Simulation summary

crystal	case	method	remark	result
fluorinated monoclinic HfO2(-111), with 18.3 F per nm²	Cl atom (bonded to Mo; one of 2 alike) of intact adsorbed MoO2Cl2, coverage 0.76 per nm²	PBEsol ΔSCF on r2SCAN+rVV10 geometries	its lab check passed, but had no case like this; the surface is metastable, as it has a lower form; a bond of the surface opens	core-level Cl 2p3/2 binding energy (from the vacuum level of the adsorbate-free surface, calibrated to one measured line) 206.06 eV
amorphous InGaZnO4 of low density (4.75 g/cm³)	O atom (bonded to 1 In and 2 Ga; 3.30 Å from the defect) at an O vacancy (charge +2; the missing O was bonded to 3 In and 1 Ga; nearest metals In at 2.0 Å, Ga at 2.2 Å, In at 2.4 Å, In at 2.8 Å and Zn at 3.5 Å)	LAK on r2SCAN geometries	such values missed their lab check; a learned potential made the glass	quadrupole coupling C_Q of ¹⁷O 4.19 MHz
Rh3 cluster adsorbed on clean TiC(100)	before reaction with the surface	DFT (PBEsol)	the same calculation in r2SCAN+rVV10 missed its lab check; rests on an intact structure that is metastable against reacting with the surface	energy of the heaped or upright form less the flat-lying form 2.04 eV
H/Si(110) at a coverage of one H on every top-layer Si atom	etch step (*Si)(*SiH)2SiH + HBr(g) → (*Si)(*SiH)SiHBr + *SiH2 (HBr breaking the Si-Si chain bond), in-plane cell area of 1.25 nm²	r2SCAN+rVV10	not checked against measurements	adsorption energy before reaction (negative if bound) -0.15 eV; reaction energy (from the separated reactants to the product) 0.10 eV
one Mn atom on a free-standing trigonal-prismatic (1H) TaS₂ monolayer missing one S atom from its upper face	transition-state structure for through-plane migration across the sheet	rev-vdW-DF2	-	height above the sheet's mid-plane -0.32 Å; Bader charge of Mn 0.44 e; Hirshfeld moment of Mn 1.11 μB; net spin moment 1.46 μB; shortest Mn-S distance 2.21 Å; shortest Mn-Ta distance 2.34 Å
free pair of neutral cesium atoms	Φ = V/V_C, with V_C the bare-nucleus Coulomb repulsion, lowest electronic state found	scalar-relativistic r2SCAN	not checked against measurements	screening function (3.75 Å apart) 2.69e-06; screening function (4 Å apart) -1.01e-05
a-TiO₂ slab with 4.1 surface OH per nm²	MoO2Cl2 adsorbed on a full inhibitor layer of trimethoxy(propyl)silane (bound by Si(nPr)(OMe)3 + H* → SiC5H13O2* + CH4O; 2.0 per nm²), less one molecule per cell,, lateral cell area 1.46 nm², under 10 Pa of gas	transition-state theory on rev-vdW-DF2//r2SCAN+rVV10	not checked against measurements; one patch of a glass that a learned potential made; with estimated vibrations	log10 of the equilibrium fractional coverage by the intact molecule, ignoring reactions (400 °C) -6.2
bare Mo(110)	MoO2Cl2 adsorbed on a full inhibitor layer of N,N-dimethylaniline (bound by PhNMe2 → C8H10N* + ½ H2; 2.0 per nm²), 1.54 nm² cell	optB88-vdW//r2SCAN+rVV10	not checked against measurements	molecular adsorption energy (negative if bound) -2.75 eV
gaseous RuOCl2	name: dichlorooxoruthenium	binary-encounter-Bethe (BEB) theory on Hartree-Fock orbitals with an ωB97M-V threshold	not checked against measurements; Hartree-Fock's electronic state may differ from DFT's; a ground state's spin is unsure	total electron-impact ionization cross section at 12 eV 0.120 Å²; total electron-impact ionization cross section at 15 eV 1.09 Å²; total electron-impact ionization cross section at 20 eV 3.53 Å²; total electron-impact ionization cross section at 30 eV 7.10 Å²; total electron-impact ionization cross section at 50 eV 10.2 Å²; total electron-impact ionization cross section at 70 eV 11.0 Å²
the reaction CF3C(O)2CHC(CF3)O* → hfac* + O* on Rh(211)	hfac: hexafluoroacetylacetonate	r2SCAN+rVV10//rev-vdW-DF2	not checked against measurements; the slab's lower magnetic state isn't used	reaction energy (each species adsorbed separately) -0.70 eV
amorphous In₂O₃	O atom (of a hydroxyl; neighbours In at 2.23 Å (which has 6 O), In at 2.28 Å (6 O), In at 2.38 Å (6 O), In at 2.58 Å (6 O); H at 0.970 Å; 0.97 Å from the defect) at interstitial H (charge +1; as a hydroxyl; nearest metals In at 2.5 Å, In at 2.5 Å, In at 2.6 Å, In at 2.7 Å and In at 2.8 Å)	HSE06 on r2SCAN geometries	such values missed their lab check; a learned potential made the glass	quadrupole coupling C_Q of ¹⁷O -4.75 MHz; field-gradient asymmetry η 0.09
gas-phase dissociative ionization e⁻ + c-C3F6 → C3F5 (SMILES F[C]1C(F)(F)C1(F)F) + F⁺ + 2 e⁻	parent molecule: hexafluorocyclopropane	B2GP-PLYP-D3(BJ)//ωB97X-D3(BJ)	this method's mean absolute error is over its lab check's limit	thermochemical threshold energy at 0 K 22.28 eV
amorphous In-Ga oxide (In:Ga = 2:1)	O atom (bonded to 2 In and 1 Ga; 2.77 Å from the defect) at interstitial H (charge -1; as H on metal; nearest metals In at 1.8 Å, In at 2.2 Å, Ga at 2.3 Å, In at 2.6 Å and Ga at 3.5 Å)	DFT (r2SCAN)	such values missed their lab check; a learned potential made the glass; usually not the lowest form at this charge; the sign means little, as η is near 1	quadrupole coupling C_Q of ¹⁷O -3.35 MHz; field-gradient asymmetry η 0.93
aqueous [VO(C3H2O4)(OH)(H2O)2]	distorted octahedral, singlet, ligand bound by 2 carboxyl O; ligand, in any protonation state: malonate	B3LYP-D4/C-PCM with no outer waters	-	shortest bond length from V to the ligand's carboxyl O 1.867 Å; longest bond length from V to the ligand's carboxyl O 1.956 Å; bond length from V to oxo 1.566 Å; bond length from V to hydroxide 1.783 Å; shortest bond length from V to water 2.104 Å; longest bond length from V to water 2.364 Å
In-Ga-Zn oxide (amorphous, 3:1:1 metal atomic ratio)	O atom (bonded to 1 In and 3 Zn; 2.69 Å from the defect) at an O vacancy holding two H (charge +2; as one H on metal and a hydroxyl; the missing O was bonded to 1 In and 3 Zn; nearest metals In at 2.0 Å, Zn at 2.1 Å, Zn at 2.3 Å, Zn at 2.8 Å and Zn at 3.1 Å)	DFT (r2SCAN)	such values missed their lab check; a learned potential made the glass	quadrupole coupling C_Q of ¹⁷O 1.91 MHz; field-gradient asymmetry η 0.53
the fcc Ir(111) / 6 atomic planes of Ta-terminated anti-CdI2-type Ta2N(0001) / fcc Ir(111) junction	listed from the bottom up, matched at 9:7:9 surface cells, strained by up to 0.2%, each crystal's close-packed rows turned from the last one's by 19° then 19°, the two leads aligned	r2SCAN + Landauer transport	this method missed its lab check on sharp joins of pure metals; an idealized interface	specific resistance 1.30 fΩ m²; mean electron reflection probability 71.2 %; Landauer conductance per area 0.5471 ×10¹⁵ S/m²